Calculated properties

| formula | space group | case | functional | remark | result | experiment |
|---|---|---|---|---|---|---|
| In4Se3S | - | two-dimensional structure | GW (G0W0 from r²SCAN) | - | calculated bandgap energy 3.19 eV | - |
| VGaO3 (10-10) surface | P6_3/mmc, No. 194 | 8.2 Å film | PBEsol | - | specific surface energy 1.03 J/m² | - |
| zinc blende InSb | F-43m, No. 216 | neutral vacancy on the indium sublattice (VIn), 32-atom cell, Sb-rich | r2SCAN | - | E_f 2.47 eV | - |
| GaAl2Te3 | C2/m, No. 12 | - | TASK | - | hole effective mass mh* harmonically averaged over directions 0.550 mₑ | - |
| perovskite SmRhO3 (001) surface | - | 5.3 Å film | HSE12 | - | largest atomic spin magnetic moment 4.902 μB | - |
| Zr8CN2 (010) surface | C2/m, No. 12 | 7.7 Å film | PBEsol | - | specific surface energy 1.98 J/m² | - |
| FeCuSb2O6 | R3 | - | PBEsol | - | density of states N(E) averaged over approximately EF ± 0.4 eV 0.405 states/eV per atom; DOS spin polarization near EF -27.29 % | - |
| InPS3Se | P1 | - | PET-OMAD-S+D3(BJ) (machine-learned potential) | - | GH 13.56 GPa; modulus of elasticity (Hill average) 34.99 GPa; Voigt-Reuss-Hill Poisson ratio ν_VRH 0.290 | - |
| PVS4 | C2/m, No. 12 | two-dimensional structure, 2 layers | HSE06+D3(BJ) | doubtful | calculated bandgap energy 0.90 eV | - |
| La6As2S | C2/m, No. 12 | - | r²SCAN+rVV10 | - | atomic volume 30.1 Å³/atom | - |
| GeO2 | C2/m | - | r2SCAN | - | GH 99.46 GPa; modulus of elasticity (Hill average) 255.2 GPa; Voigt-Reuss-Hill Poisson ratio ν_VRH 0.283; polycrystalline longitudinal sound velocity 7.460 km s⁻¹; vt (polycrystal) 4.104 km s⁻¹; Debye characteristic temperature from elastic data 636.2 K | GeO2 (amorphous): Young's modulus 43 GPa, Poisson's ratio 0.209 (298 K), longitudinal speed of sound 3.61 km/s (290 K); GeO2 (rutile structure, P42/mnm): shear modulus 150.8 GPa (298 K, isotropic average); GeO2 (rutile, P42/mnm): transverse speed of sound 4.9 km/s (298 K); GeO2 (tetragonal, P42/mnm): Debye temperature 870 K |
| TaVO5 (100) surface | P4/n, No. 85 | 3.4 Å film | HSE06 | doubtful: the cell's symmetry or starting geometry may have kept it from a lower structure | calculated minimum direct band gap 1.788 eV | - |